Within r2SCAN, Y2Cu6Zn (P-3m1) is found to have a mean atomic volume of 15.8 Å³ per atom.
Within r2SCAN+rVV10 shifted to the HSE06 gap, Cs2PdI2Cl2 (Pmm2) is found to have a calculated E_onset − Eg of 0.70 eV, a direct-transition absorption onset at α = 10 × 10⁴ cm⁻¹ of 3.14 eV, a coefficient of direct absorption for 589 nm light of 0.00 per μm and a photovoltaic efficiency limit of a 0.5 μm film from direct optical transitions of 4.5 %.